First-principles data

* Ga6Se5S [Cm], sheet, 2 monolayers: PBEsol+D3(BJ) (remark: doubtful) ionization energy 5.42 eV
* GaAl2BN4 [I-4], (100)-oriented surface, 10.6 Å thin film: mTASK (remark: doubtful: a missing or small moment may come from starting with too little spin, or none) ionization energy 5.64 eV
* InAl3As2Sb2 [P3m1], (11-20) surface, 8.5 Å film: r²SCAN ionization energy 5.19 eV
* Mg2Cd3STe4 [Imm2], (100)-oriented surface, 6.7 Å thin film: HSEsol ionization energy 6.11 eV
* PbCd3S4 [Cm], (010)-oriented surface, 4.2 Å thin film: r²SCAN (remark: doubtful: this method may have relaxed the cell to another structure than the given one) ionization energy 5.83 eV
* Pb3SSeTe [C2/m], (100)-oriented surface, 13.0 Å thin film: optB86b-vdW ionization energy 4.57 eV
* Pb3CdSSe3, sheet: BEEF-vdW (remark: doubtful) ionization energy 4.84 eV
* MgLa2HfO6, (11-20) film, ≈11 Å thick, O → Se substitution at the outermost O sites: r²SCAN ionization energy 7.13 eV
* PbZnTe2 [P3m1], sheet, 2 monolayers: r2SCAN+D3(BJ) (remark: doubtful) ionization energy 5.37 eV
* CuGeO3 [P2_1/c], (010)-oriented surface, 10.1 Å thin film: PBEsol ionization energy 6.46 eV
* K5H3F2 [C2/m], (010)-oriented surface, 7.7 Å thin film: PBEsol+D3 ionization energy 3.14 eV
* In4GaP3As2 [Imm2], (100) surface, 6.2 Å film: HSEsol ionization energy 5.60 eV
* KLiHgF6 [P312], (11-20) surface, 5.4 Å film: r2SCAN+SOC ionization energy 8.08 eV
* CoGeTe [Pbca], (001)-oriented surface, 11.0 Å thin film: HSE06 ionization energy 5.34 eV
* Cu2CdSiS2Te2 [Fmm2], (110)-oriented surface, 5.8 Å thin film: HSEsol ionization energy 6.35 eV
* In3Al2Sb5 [Imm2], (100)-oriented surface, 9.0 Å thin film: PBEsol ionization energy 4.72 eV
* KBr3 [P-1], (110) surface, 10.9 Å film: optB86b-vdW ionization energy 6.57 eV
* RbAlSbH [R3m], (11-20)-oriented surface, 4.4 Å thin film: sX-LDA ionization energy 4.01 eV
* YNbO4 [P2/c], (010)-oriented surface, 5.4 Å thin film: EV93 ionization energy 6.53 eV
* ZrBrCl, Se_Cl center in a sheet, doped with 8.33% selenium: PBEsol (remark: doubtful) ionization energy 4.46 eV
* Cu2CdGeSTe3 [Cm], (010)-oriented surface, 12.7 Å thin film: r²SCAN ionization energy 5.14 eV
* antifluorite Mg2Ge, (110)-oriented surface, 9.0 Å thin film: r²SCAN ionization energy 3.94 eV
* Mg3S2Se [Cc], (010)-oriented surface, 18.3 Å thin film: r²SCAN ionization energy 6.53 eV
* ZrGeO4 [I4_1/amd], (110)-oriented surface, 9.5 Å thin film: r²SCAN ionization energy 8.09 eV
* In3AlAs2Sb2 [P3m1], (11-20)-oriented surface, 6.6 Å thin film: PBEsol ionization energy 5.03 eV
* LaRhGeO [P4/nmm], (100) surface, 8.2 Å film: r²SCAN ionization energy 3.66 eV
* Cs5CuBi2 [R-3m], (11-20)-oriented surface, 6.4 Å thin film: HSE06 ionization energy 1.76 eV
* TiSi3C4 [Cm], (010)-oriented surface, 7.8 Å thin film: r2SCAN+D3(BJ)-ATM ionization energy 4.98 eV
* Li2MnTeO6 [C2], (100)-oriented surface, 4.7 Å thin film: HSE06 ionization energy 6.95 eV
* CdZnSe2 [R3m], (11-20)-oriented surface, 4.1 Å thin film: HSE06 ionization energy 6.41 eV
* Pb2SeTe [P4/nmm], (001)-oriented surface, 12.6 Å thin film: HSE12 ionization energy 4.79 eV
* BaSrTe2 [R3m], (11-20)-oriented surface, 9.4 Å thin film: PBEsol+D3(BJ) ionization energy 4.07 eV